Calculated properties

Calculations on CoAu2CuSn4 [P3m1] with rMS-RPBEl yield a D(E) averaged from about 0.4 eV below to about 0.4 eV above EF of 0.467 states/eV per atom.

Calculations on a neutral Si interstitial in SnSi3 [P3m1] (48-atom cell) with r2SCAN+SOC yield a D(E) averaged from about 0.4 eV below to about 0.4 eV above EF of 0.096 states/eV per atom.

With r2SCAN, we obtain for Ir substituting for Al in L12 TiAl₃ [Pm3̄m] (site fraction 1/24) a D(E) averaged from about 0.4 eV below to about 0.4 eV above EF of 0.438 states/eV per atom.

Calculations on a neutral H interstitial in YC [C2/m] (24-atom cell) with optB88-vdW yield a D(E) averaged from about 0.4 eV below to about 0.4 eV above EF of 0.485 states/eV per atom.

With r2SCAN+rVV10, we obtain for WPdNi₄ [F4̄3m] a D(E) averaged from about 0.4 eV below to about 0.4 eV above EF of 0.788 states/eV per atom.

Calculations on Zn₄RuO₆ [R3̄c] with PBEsol (remark: doubtful) yield a D(E) averaged from about 0.4 eV below to about 0.4 eV above EF of 0.308 states/eV per atom.

With rev-vdW-DF2, we obtain for Sn substituting for Ge in Sc₄Ge₃ [I4̄3d] (16.7% Sn-doped) a D(E) averaged from about 0.4 eV below to about 0.4 eV above EF of 0.553 states/eV per atom.

Calculations on Nb substituting for Hf (site 1 of 2) in Hf₄Zr₂C₅ [R3̄m] (site fraction 1/12) with SCAN+rVV10 yield a D(E) averaged from about 0.4 eV below to about 0.4 eV above EF of 0.378 states/eV per atom.

Calculations on Mn substituting for Co (site 2 of 9) in Ir₅Co₉ [P3m1] (11.1% Mn-doped) with r2SCAN yield a D(E) averaged from about 0.4 eV below to about 0.4 eV above EF of 0.912 states/eV per atom, a near-EF spin polarization of -22.20 %, a cell spin magnetic moment of 20.11 Bohr magnetons and a maximum atom-resolved spin moment of 3.109 Bohr magnetons.

Calculations on Al₄HfZr₂C₆ [R3̄m] with optB88-vdW (remark: doubtful) yield a D(E) averaged from about 0.4 eV below to about 0.4 eV above EF of 0.137 states/eV per atom.

With BEEF-vdW, we obtain for Cl substituting for Te in Y₄As₃Te [P6₃/mmc] (site fraction 1/6) a D(E) averaged from about 0.4 eV below to about 0.4 eV above EF of 0.298 states/eV per atom.

With MGGAC, we obtain for ZrNbSb [I4/mmm] a D(E) averaged from about 0.4 eV below to about 0.4 eV above EF of 0.495 states/eV per atom.

Calculations on Zr substituting for La in MgLaCu₂Al [I4̄m2] (site fraction 1/5) with PBEsol yield a D(E) averaged from about 0.4 eV below to about 0.4 eV above EF of 0.718 states/eV per atom.

Calculations on Bi substituting for Pd in L12 PdCu₃ [Pm3̄m] (site fraction 1/8) with SOGGA yield a D(E) averaged from about 0.4 eV below to about 0.4 eV above EF of 0.315 states/eV per atom.

Calculations on Ru substituting for Si in ZrNi₂Si₂ [I4/mmm] (site fraction 1/10) with HSE06 yield a D(E) averaged from about 0.4 eV below to about 0.4 eV above EF of 0.400 states/eV per atom.

Calculations on a neutral Se-on-W antisite (site 2 of 3) in NbW₃SSe₇ [Pm] (calculated in a cell of 24 atoms) with r2SCAN+rVV10 yield a D(E) averaged from about 0.4 eV below to about 0.4 eV above EF of 0.442 states/eV per atom.

Calculations on Rb₂LaOsO₆ [Fm3̄m] with AM05 yield a D(E) averaged from about 0.4 eV below to about 0.4 eV above EF of 0.430 states/eV per atom.

With r2SCAN, we obtain for Cu₆ZnGa [P6̄m2] a D(E) averaged from about 0.4 eV below to about 0.4 eV above EF of 0.284 states/eV per atom.

Calculations on a neutral Nb vacancy in TaNb2WS8 [Imm2] (24-atom cell) with rVV10 yield a D(E) averaged from about 0.4 eV below to about 0.4 eV above EF of 0.513 states/eV per atom.

Calculations on Sr₂NiPt₃Si₄ [P4̄m2] with PBEsol yield a D(E) averaged from about 0.4 eV below to about 0.4 eV above EF of 0.520 states/eV per atom.

With optB88-vdW, we obtain for Sn substituting for Ge in Si3C2Ge [P2] (1 in 4) a D(E) averaged from about 0.4 eV below to about 0.4 eV above EF of 0.106 states/eV per atom.

With vdW-DF2, we obtain for a neutral Ni-on-Sn antisite (6-fold site) in CuNi₃Sn₂Sb [Cm] (calculated in a cell of 35 atoms) a D(E) averaged from about 0.4 eV below to about 0.4 eV above EF of 0.575 states/eV per atom.

With HSEsol+SOC, we obtain for a neutral vacant Re site (site 2 of 2) in Mo₃Re₂S₁₀ [Cm] (calculated in a cell of 30 atoms) (remark: doubtful: the average over energy may be far from the value at the Fermi level itself, and can even change the other way) a D(E) averaged from about 0.4 eV below to about 0.4 eV above EF of 0.205 states/eV per atom.

Calculations on a neutral vacant vanadium site (site 3 of 5) in V₁₂Al₃Ge [Pmmm] (calculated in a cell of 32 atoms) with PBEsol yield a D(E) averaged from about 0.4 eV below to about 0.4 eV above EF of 1.291 states/eV per atom.